DFT results

* half-Heusler TmNiSb(110)/cubic SrO(100) heterointerface: r²SCAN+rVV10 with HSE06 band edges (remark: 4f levels left out) valence offset (film less substrate) 3.31 eV, conduction offset (film less substrate) -1.08 eV
* HfLu on an a-Al2O3 substrate: r2SCAN (remark: a learned potential made the glass) work function of the parted electrode 3.08 eV, unrelaxed work of separation 4.12 J/m²
* Al0.8125Ga0.1875As/Al0.1875Ga0.8125As heterostructure, coherently strained to (001)-oriented GaAs: HSE06 + SOC electron barrier from the first layer into the second -0.0664 eV, hole barrier from the first layer into the second -0.367 eV, theoretical first layer's gap 1.97 eV, theoretical second layer's gap 1.53 eV
* Ru(0001) on Sn-ended CaSnO3(010) (orthorhombic perovskite structure): r²SCAN+rVV10 (remark: this method failed a lab check: a work of adhesion's change between two substrates) work of separation 2.37 J/m², work of adhesion (at most twice the metal's surface energy) 2.37 J/m², contact angle 106 degrees
* film of β-Mn-type Mo3Al2C(100) on hexagonal BaAg5(0001): r²SCAN+rVV10 work of separation 2.44 J/m², shortest distance across 2.21 Å, contact potential 0.174 eV
* Pd/Ge(001) stack: r²SCAN with HSE06 band edges electron barrier 0.588 eV, hole barrier 0.0651 eV; vs experiment: Pd on Ge: Schottky barrier for electrons = 0.463 eV (single crystal, (111) face, 298 K, mean of many contacts, n-type Sb-doped 2.5e15 cm-3, C-V)
* Cmce Ba5Sb4(100) on Pa-3 RuTe2(100): r²SCAN+rVV10 with HSE06 band edges valence offset (film less substrate) 0.738 eV, conduction offset (film less substrate) 0.751 eV
* Cr(110)/ZrO2(−111) (baddeleyite structure): r²SCAN+rVV10 spacing 1.33 Å
* cubic ZnSe(110)/rock-salt MgO(100) heterointerface, fit 2: r²SCAN+rVV10 with HSE06 band edges valence offset (film less substrate) 0.472 eV, conduction offset (film less substrate) -3.88 eV
* film of orthorhombic PbBr2(001) on cubic Si(100): r²SCAN+rVV10 work of separation 0.677 J/m², shortest distance across 2.32 Å, interface dipole -0.646 eV
* rhombohedral Sb (R-3m): r²SCAN+rVV10 density 6.59 g/cm³, energy above competing phases 0 meV/atom, cohesive energy 2.80 eV/atom, states at Fermi level 0.07 per eV per atom; vs experiment: density = 6.68 g/cm³ (α), cohesive energy = 63.2 kcal/mol (enthalpy of atomization)
* film of C15 MgCu2(111) on rhombohedral Bi2Se3(0001): r²SCAN+rVV10 with HSE06 band edges (remark: this method failed a lab check: a barrier's change between two metals on one substrate) hole barrier 0.991 eV
* In0.25Ga0.75Sb/In0.0625Ga0.9375Sb heterostructure, coherently strained to (001)-oriented In0.125Al0.875Sb: HSE06 + SOC electron barrier from the first layer into the second 0.0251 eV, hole barrier from the first layer into the second -0.0240 eV, theoretical first layer's gap 0.323 eV, theoretical second layer's gap 0.324 eV
* film of fcc Pt(111) on orthorhombic ZnSiN2(100): r²SCAN+rVV10 (remark: this method failed a lab check: work of separation) work of separation 2.34 J/m²
* film of fcc Au(111) on α-BiNbO4(010): r²SCAN+rVV10 shortest distance across 3.18 Å, interface dipole 0.898 eV
* vertical BN/PdS2 heterostructure of monolayers: HSE06 with r²SCAN's spin-orbit shift theoretical lower sheet's gap 2.21 eV, theoretical upper sheet's gap 5.65 eV